Compound & Symmetry & Case & Method & Remark & Result \\
\hline
hexagonal GaN & - & substitutional aluminum impurity at the gallium site complexed with a substitutional cadmium impurity at the gallium site, charge -1 & DFT (r2SCAN) & such values missed their lab check & initial-state chemical shift of the nitrogen 1s binding energy for one atom 1.2 Å from the centre of the defect, referenced to the perfect lattice -1.23 eV; initial-state contribution to the N 1s XPS binding-energy shift from the pristine crystal, averaged over 2 atoms 2.5 Å from the defect centre -0.50 eV; N 1s binding energy shift from the defect-free crystal in the initial-state approximation, for one atom 2.7 Å from the defect centre (lower value of 2 site types at this distance) -0.99 eV; N 1s BE(defective) − BE(pristine), initial state only, single atom, higher-valued of 2 kinds of site at 2.7 Å from the defect centre -0.93 eV; initial-state chemical shift of the nitrogen 1s binding energy for one atom 3.3 Å from the centre of the defect, referenced to the perfect lattice -0.57 eV; initial-state chemical shift of the nitrogen 1s binding energy for one atom 3.6 Å from the centre of the defect, referenced to the perfect lattice -0.96 eV \\
2H-AlN & - & substitutional carbon impurity at the nitrogen site complexed with a substitutional calcium impurity at the aluminum site, charge 0 & DFT (r2SCAN) & such values missed their lab check & N 1s BE(defective) − BE(pristine), initial state only, single atom, higher-valued of 2 kinds of site at 3.6 Å from the defect centre 0.55 eV \\
hexagonal BN & - & substitutional carbon impurity at the nitrogen site complexed with a hydrogen interstitial defect, at the measured lattice, charge 0 & DFT (r2SCAN) & such values missed their lab check & initial-state contribution to the N 1s XPS binding-energy shift from the pristine crystal, averaged over 6 atoms 2.7 Å from the defect centre -0.10 eV; initial-state contribution to the N 1s XPS binding-energy shift from the pristine crystal, averaged over 3 atoms 3.0 Å from the defect centre 0.09 eV \\
beta-Si3N4 & P63/m & Hf on Si's site next to P on Si's site, charge -3 & DFT (r2SCAN) & such values missed their lab check & initial-state chemical shift of the nitrogen 1s binding energy for one atom 1.8 Å from the centre of the defect, referenced to the perfect lattice -3.45 eV; initial-state chemical shift of the nitrogen 1s binding energy for one atom 2.0 Å from the centre of the defect, referenced to the perfect lattice -0.61 eV; N 1s binding energy shift from the defect-free crystal in the initial-state approximation, for one atom 2.4 Å from the defect centre (lower value of 2 site types at this distance) -2.24 eV; N 1s BE(defective) − BE(pristine), initial state only, single atom, higher-valued of 2 kinds of site at 2.4 Å from the defect centre -2.16 eV; initial-state chemical shift of the silicon 2p binding energy for one atom 2.7 Å from the centre of the defect, referenced to the perfect lattice -1.61 eV; initial-state chemical shift of the nitrogen 1s binding energy for one atom 2.7 Å from the centre of the defect, referenced to the perfect lattice -1.14 eV \\